Calculated properties

Calculations on BaMg3Al2Si2O10F2 (C2) with HSE06 yield a calculated E_g (direct) of 6.98 eV, a mass per unit volume of 3.51 g/cc and a signed distance to the hull of all other phases (positive above) of -22 meV atom⁻¹.